EAM (force field) gives Cu3AuAg6 (C2) (remark: doubtful: the cell and its end members may not have kept one structure) a mixing enthalpy with respect to Immm Au$_2$Ag$_3$ and Immm Cu$_2$Ag$_3$ of -11.34 meV per atom.